Computed values

interstitial oxygen in amorphous indium gallium zinc oxide (In:Ga:Zn = 2:3:1) was studied in HISS (remark: a learned potential made the glass; not checked against measurements; it may sooner change its charge at most sites; a lower hop is often missed), where its standard deviation over sites of the lowest single-hop barrier (charge 0, the O-O bond passes to another pair of O) equals 0.28 eV.
O interstitial in amorphous Ga-Zn-O (Ga:Zn = 5:1) was studied in DD-PBE0 (remark: a learned potential made the glass; not checked against measurements; a lower hop is often missed), where its standard deviation over sites of the lowest single-hop barrier (charge -2, the spare oxide ion moves on) equals 0.34 eV.
Within DD-PBE0, oxygen vacancy in amorphous In–Y–O (In:Y = 5:1) (remark: a learned potential made the glass; not checked against measurements) is found to have a standard deviation over sites of the lowest single-hop barrier (charge +2, the vacancy moves) of 0.39 eV.
the V_O+H complex in a-InGeO with In:Ge = 5:1 was studied in HSE06 (remark: a learned potential made the glass; not checked against measurements; in r2SCAN it would probably ionise first at some sites), where its standard deviation over sites of the lowest single-hop barrier (charge +1, H moves among the metals) equals 0.64 eV and its standard deviation over sites of the lowest single-hop barrier (charge +1, from H on metal to a hydroxyl) equals 0.35 eV.
a substitutional fluorine impurity (F_O) in amorphous In-Ga-Zn-O of composition In:Ga:Zn = 4:2:3 was studied in r²SCAN (remark: a learned potential made the glass; not checked against measurements; a lower hop is often missed; one hop doesn't show how mobile it is), where its standard deviation over sites of the lowest single-hop barrier (charge +1, F moves to another place) equals 0.37 eV.
Within DD-PBE0, interstitial O in amorphous In-Ga-Zn oxide (In:Ga:Zn = 1:4:1) (remark: a learned potential made the glass; not checked against measurements; it may sooner change its charge at some sites; a lower hop is often missed) is found to have a standard deviation over sites of the lowest single-hop barrier (charge -2, the spare oxide ion moves on) of 0.34 eV.
Within r²SCAN, the V_O+H complex in a-InWO with In:W = 14:1 (remark: a learned potential made the glass; not checked against measurements; only 4 of 12 sites gave a value; in r2SCAN it would probably ionise first at some sites) is found to have a standard deviation over sites of the lowest single-hop barrier (charge +1, the O about the H rearrange) of 0.15 eV.
Within HISS, an O vacancy in amorphous Al-Sn-Zn oxide (Al:Sn:Zn = 1:2:4) (remark: a learned potential made the glass; not checked against measurements; in r2SCAN it would probably ionise first at most sites; a larger cell would probably lower r2SCAN's barrier at some sites) is found to have a standard deviation over sites of the lowest single-hop barrier (charge 0, the vacancy moves) of 0.60 eV.
an O vacancy that has trapped two H in amorphous In–Ga oxide of composition In:Ga = 1:1 was studied in HISS (remark: a learned potential made the glass; not checked against measurements), where its standard deviation over sites of the lowest single-hop barrier (charge 0, H moves among the metals) equals 0.62 eV and its standard deviation over sites of the lowest single-hop barrier (charge 0, from two H on metals to one H on metal and a hydroxyl) equals 0.09 eV.
Within HISS, oxygen vacancy in amorphous In–Zn–O (In:Zn = 2:1) (remark: a learned potential made the glass; not checked against measurements; only 7 of 32 sites gave a value; in r2SCAN it would probably ionise first at most sites; a larger cell would probably lower r2SCAN's barrier at most sites) is found to have a standard deviation over sites of the lowest single-hop barrier (charge 0, the vacancy moves) of 0.71 eV.